When neutral V_Zn in MgZnO₂ (space group P3m1, no. 156) (in-plane strain: -4.5% biaxial, plane: (0001), cell size: 36 atoms, μ_i = μ_i(pure element)) is calculated with MACE-MPA-0 (machine-learned potential), the E_f is 4.22 eV.
We ran vdW-DF-C09 on neutral V_P in Al₄SbPAs₂ (space group Pm, no. 6) (32-atom supercell, referenced to the pure elements) (remark: doubtful: it includes the strain energy of another functional's geometry) and found that its E_f is 4.07 eV.
We ran PET-OMat-S (machine-learned potential) on neutral V_As (site 3 of 3) in a sheet of Si₂AsP (36-atom supercell, referenced to the pure elements) and found that its E_f is 2.43 eV.
When a neutral As-on-Ga antisite (site 3 of 3) in GaAlAs2 (space group P1) (24-atom cell, from the pure elements) is calculated with revPBE (remark: doubtful: it includes the strain energy of another functional's geometry), the E_f is 2.31 eV.